r²SCAN run on LiSrNpO5 [C2/c, monoclinic] finished: nearest neighbours (Np–O) = 1.92 Å, nearest neighbours (Li–O) = 1.98 Å, nearest neighbours (Sr–O) = 2.43 Å
r²SCAN+rVV10 run on C3H10HgI3N [P21/c] finished: nearest neighbours (N–H) = 1.03 Å, nearest neighbours (H–C) = 1.09 Å, nearest neighbours (Hg–I) = 2.73 Å
r²SCAN run on GaTiVO6 [P42nm] finished: nearest neighbours (V–O) = 1.80 Å, nearest neighbours (Ti–O) = 1.89 Å, nearest neighbours (Ga–O) = 1.94 Å
r²SCAN+rVV10 run on Cs4HfS4 [I-42m, tetragonal] finished: nearest neighbours (Hf–S) = 2.39 Å, nearest neighbours (Cs–S) = 3.50 Å
r²SCAN run on YWN3 [C2/m, monoclinic] finished: nearest neighbours (W–N) = 1.80 Å, nearest neighbours (Y–N) = 2.35 Å
r²SCAN+U+rVV10 run on NH4CoPO4·H2O [Pnma, orthorhombic] finished: nearest neighbours (H–O) = 0.98 Å, nearest neighbours (N–H) = 1.03 Å, nearest neighbours (P–O) = 1.52 Å, nearest neighbours (Co–O) = 2.05 Å
r²SCAN run on YScRu2 [Fm-3m, cubic] finished: nearest neighbours (Sc–Ru) = 2.85 Å, nearest neighbours (Y–Ru) = 2.85 Å
r²SCAN+rVV10 run on Y6Sb3TeSe2 [C2/m, monoclinic] finished: nearest neighbours (Y–Se) = 2.94 Å, nearest neighbours (Y–Sb) = 2.98 Å, nearest neighbours (Y–Te) = 3.06 Å
r²SCAN run on MgPd2Al [P4/mmm] finished: nearest neighbours (Pd–Al) = 2.61 Å, nearest neighbours (Mg–Pd) = 2.78 Å
r²SCAN run on HoNi4As2 [P42/mnm, tetragonal] finished: nearest neighbours (Ni–As) = 2.37 Å, nearest neighbours (Ho–As) = 2.86 Å
r²SCAN+U run on SrCr2(SeO3)4 [P2/m, monoclinic] finished: nearest neighbours (Se–O) = 1.68 Å, nearest neighbours (Cr–O) = 1.97 Å, nearest neighbours (Sr–O) = 2.62 Å
r²SCAN run on Sc4MgAg5 [P4/mmm] finished: nearest neighbours (Mg–Ag) = 2.91 Å, nearest neighbours (Sc–Ag) = 2.94 Å
r²SCAN run on La2Pt6SiSb [Pmmn, orthorhombic] finished: nearest neighbours (Pt–Si) = 2.38 Å, nearest neighbours (Pt–Sb) = 2.62 Å, nearest neighbours (La–Pt) = 3.09 Å
r²SCAN run on RhGa3 [Cmcm, orthorhombic] finished: nearest neighbours (Rh–Ga) = 2.55 Å, nearest neighbours (Ga–Ga) = 2.56 Å
r²SCAN+U run on Cr4V2O9 [P-3c1, trigonal] finished: nearest neighbours (Cr–O) = 1.97 Å, nearest neighbours (V–O) = 1.97 Å
r²SCAN run on Sr2Ag2Ge [C2/m, monoclinic] finished: nearest neighbours (Ag–Ge) = 2.58 Å, nearest neighbours (Sr–Ag) = 3.24 Å
r²SCAN run on PdPtAuSn [I-4m2] finished: nearest neighbours (Pd–Au) = 2.85 Å, nearest neighbours (Pd–Sn) = 2.85 Å, nearest neighbours (Pt–Au) = 2.85 Å
r²SCAN run on Rb3Na2PuF9 [P-3m1, trigonal] finished: nearest neighbours (Pu–F) = 2.16 Å, nearest neighbours (Na–F) = 2.20 Å, nearest neighbours (Rb–F) = 2.69 Å
r²SCAN+U run on K2NpMoO6 [I4/mmm] finished: nearest neighbours (Mo–O) = 2.00 Å, nearest neighbours (Np–O) = 2.02 Å, nearest neighbours (K–O) = 2.90 Å
r²SCAN+rVV10 run on C6H10ClN3 [C2/c, monoclinic] finished: nearest neighbours (H–N) = 1.02 Å, nearest neighbours (C–H) = 1.08 Å, nearest neighbours (C–N) = 1.33 Å, nearest neighbours (H–Cl) = 1.99 Å
r²SCAN run on La4PNS2 [P2/m, monoclinic] finished: nearest neighbours (La–N) = 2.73 Å, nearest neighbours (La–P) = 2.89 Å, nearest neighbours (La–S) = 2.92 Å
r²SCAN run on Ba2BiNpO6 [C2/m] finished: nearest neighbours (Np–O) = 2.14 Å, nearest neighbours (Bi–O) = 2.34 Å, nearest neighbours (Ba–O) = 2.69 Å
r²SCAN run on VFe3Pt4 [Pmma, orthorhombic] finished: nearest neighbours (Fe–Pt) = 2.66 Å, nearest neighbours (V–Pt) = 2.68 Å
r²SCAN run on Y3Co4Al12 [P63/mmc, hexagonal] finished: nearest neighbours (Co–Al) = 2.31 Å, nearest neighbours (Y–Al) = 2.90 Å
r²SCAN+rVV10 run on C2H6N10 [P-1, triclinic] finished: nearest neighbours (H–N) = 1.02 Å, nearest neighbours (C–H) = 1.08 Å, nearest neighbours (C–N) = 1.29 Å, nearest neighbours (N–N) = 1.31 Å
r²SCAN+rVV10 run on Na2TbTmSe4 [P2/m, monoclinic] finished: nearest neighbours (Tm–Se) = 2.83 Å, nearest neighbours (Tb–Se) = 2.86 Å, nearest neighbours (Na–Se) = 2.98 Å
r²SCAN run on Sr2Ni16Ga [R3m] finished: nearest neighbours (Ni–Ga) = 2.33 Å, nearest neighbours (Ni–Ni) = 2.37 Å, nearest neighbours (Sr–Ni) = 3.00 Å
r²SCAN+rVV10 run on Cs2CdTe2 [Ibam] finished: nearest neighbours (Cd–Te) = 2.87 Å, nearest neighbours (Cs–Cd) = 3.84 Å
r²SCAN+rVV10 run on Na2TlCl3 [Pmc21, orthorhombic] finished: nearest neighbours (Na–Cl) = 2.71 Å, nearest neighbours (Tl–Cl) = 3.17 Å
r²SCAN+U run on LiNi2P3O10 [P21/m] finished: nearest neighbours (P–O) = 1.50 Å, nearest neighbours (Li–O) = 1.99 Å, nearest neighbours (Ni–O) = 2.05 Å
r²SCAN run on Fe13Ni3 [Amm2, orthorhombic] finished: nearest neighbours (Fe–Ni) = 2.44 Å
r²SCAN run on La3Rh2Al4 [C2/m, monoclinic] finished: nearest neighbours (Rh–Al) = 2.47 Å, nearest neighbours (La–Rh) = 3.04 Å, nearest neighbours (La–Al) = 3.26 Å